Simulation summary

compound; system; theory; remark; absolute value of C_Q(¹⁷O), averaged over the 6 sites with 2 In + 1 Ga coordination [MHz]; absolute value of C_Q(¹⁷O), averaged over the 4 sites with 2 In + 1 Zn coordination [MHz]; size of the quadrupole coupling C_Q of ¹⁷O (mean over the 3 sites where it's bonded to 3 In) [MHz]; absolute value of C_Q(¹⁷O), averaged over the 8 sites with 1 In + 1 Ga coordination [MHz]; size of the quadrupole coupling C_Q of ¹⁷O (mean over the 8 sites where it's bonded to 1 In, 1 Ga and 1 Zn) [MHz]; absolute value of C_Q(¹⁷O), averaged over the 4 sites with 1 In + 1 Zn coordination [MHz]
amorphous-phase InGaZnO4; hydroxyl's O at interstitial H (charge +1); HSE06 on r2SCAN geometries; "such values missed their lab check; a learned potential made the glass; some sites aren't minima in HSE06; some sites include a lasting rearrangement of the glass"; 5.14; 4.67; 5.74; 5.94; 5.36; 6.40